Calculated properties

formula; space group; method; volume per atom [Å3/atom]
ordered Zr₀.₅Ti₁.₅N; Amm2; hybrid DFT (HSE06); 13.0